First-principles data

[scalar-relativistic Hartree-Fock] arsenic–cadmium neutral-atom pair in isolation, head-on impact, CM-frame energies, lowest electronic state obtained (remark: not checked against measurements): closest-approach distance at 1000 eV = 0.645 Å, closest-approach distance at 3000 eV = 0.4625 Å
[scalar-relativistic Hartree-Fock] silicon–barium neutral-atom pair in isolation, head-on impact, CM-frame energies, lowest electronic state obtained (remark: not checked against measurements): closest-approach distance at 1000 eV = 0.568 Å, closest-approach distance at 3000 eV = 0.3802 Å
[scalar-relativistic LDA] beryllium–carbon neutral-atom pair in isolation, head-on impact, CM-frame energies, lowest electronic state obtained (remark: not checked against measurements): closest-approach distance at 1 eV = 1.165 Å, closest-approach distance at 3 eV = 1.093 Å, closest-approach distance at 10 eV = 0.926 Å, closest-approach distance at 30 eV = 0.697 Å, closest-approach distance at 100 eV = 0.4502 Å, closest-approach distance at 300 eV = 0.2915 Å
[scalar-relativistic ωB97M-V] oxygen–calcium neutral-atom pair in isolation, head-on impact, CM-frame energies, lowest electronic state obtained (remark: not checked against measurements): closest-approach distance at 1000 eV = 0.3546 Å, closest-approach distance at 3000 eV = 0.2175 Å
[scalar-relativistic CCSD(T)] an isolated pair of neutral He and F atoms, lowest electronic state found, head-on collision, by centre-of-mass energy (remark: not checked against measurements): closest-approach distance at 1 eV = 1.414 Å, closest-approach distance at 3 eV = 1.147 Å, closest-approach distance at 10 eV = 0.845 Å, closest-approach distance at 30 eV = 0.564 Å, closest-approach distance at 100 eV = 0.3815 Å, closest-approach distance at 300 eV = 0.2485 Å
[scalar-relativistic MP2] iodine–barium neutral-atom pair in isolation, head-on impact, CM-frame energies, lowest electronic state obtained (remark: not checked against measurements): closest-approach distance at 1 eV = 2.302 Å, closest-approach distance at 3 eV = 2.206 Å, closest-approach distance at 10 eV = 1.999 Å, closest-approach distance at 30 eV = 1.723 Å, closest-approach distance at 100 eV = 1.358 Å, closest-approach distance at 300 eV = 1.042 Å
[scalar-relativistic PBE0] lithium–cesium neutral-atom pair in isolation, head-on impact, CM-frame energies, lowest electronic state obtained (remark: not checked against measurements): closest-approach distance at 1000 eV = 0.3445 Å, closest-approach distance at 3000 eV = 0.2094 Å
[scalar-relativistic MP2] an isolated pair of neutral Cr and Tc atoms, lowest electronic state found, head-on collision, by centre-of-mass energy (remark: not checked against measurements; less sure, as one determinant describes the pair poorly; far from CCSD(T), as second order isn't enough): closest-approach distance at 1 eV = 1.710 Å, closest-approach distance at 3 eV = 1.355 Å